Simulation summary

With r²SCAN, we obtain for Ti3Al7(110) in C2/m, no. 12 (t_film = 7.5 Å) an avg. NN distance r_NN of 2.680 angstrom, a z_max − z_min of the slab's atomic positions of 6.622 angstrom and a shortest nearest-neighbor distance of 2.598 angstrom.
Calculations on a 2D form of ilmenite-type SnTiO3 (1 monolayer) with rVV10+U yield a conduction band minimum below the vacuum level of 2.95 eV.
With HSE, we obtain for CsZnInP2(100) in C2/m, no. 12 (t_film = 13.3 Å) an avg. NN distance r_NN of 2.716 angstrom, a z_max − z_min of the slab's atomic positions of 11.50 angstrom and a shortest nearest-neighbor distance of 2.484 angstrom.
With HSE, we obtain for Ba2TiSnO6 in P4/mmm, no. 123 a polycrystalline shear modulus in the Voigt-Reuss-Hill approximation of 109.9 GPa, an aggregate Young's modulus Y (VRH) of 273.4 GPa, a C11 of 332.2 GPa, a C12 of 94.27 GPa, a C13 of 111.6 GPa and a C33 of 304.5 GPa.
Calculations on a lead-on-strontium substitution (Pb_Sr) in alpha-SrCN2 (1/8 substitution) with PBEsol+D3 (remark: doubtful: it includes the strain energy of another functional's geometry) yield an energy of substitution of 4.26 eV.
With PET-OMat-S+D3(BJ) (machine-learned potential), we obtain for SrCa2Te3 in Immm, no. 71 a polycrystalline shear modulus in the Voigt-Reuss-Hill approximation of 24.27 GPa, an aggregate Young's modulus Y (VRH) of 60.65 GPa, a VRH Poisson's ratio of 0.249, a speed of sound (longitudinal, polycrystalline) of 3.962 km s⁻¹, a speed of sound (shear waves, polycrystal) of 2.289 km s⁻¹ and an elastic Debye temperature θ_D of 236.1 K.
With HSE, we obtain for ordered GaP0.125As0.875 in Cm, no. 8 a calculated maximum bandgap in the neighbourhood of the Fermi energy of 1.464 eV and a calculated occupied-unoccupied gap of 1.464 eV.
Calculations on CuPtF6 in R-3, no. 148 with GGA-PBEsol yield a DOS near E_F (about ±0.2 eV) of 0.683 states/eV per atom, a spin polarisation in the vicinity of the Fermi level of -99.87 %, a polycrystalline shear modulus in the Voigt-Reuss-Hill approximation of 15.00 GPa, an aggregate Young's modulus Y (VRH) of 39.71 GPa, a C11 of 49.94 GPa and a C12 of 18.21 GPa.